First-principles data

DFT (PBEsol) gives rhombohedral GaAl₄AsSb₄ (#160) an enthalpy of formation of -0.13 eV/atom.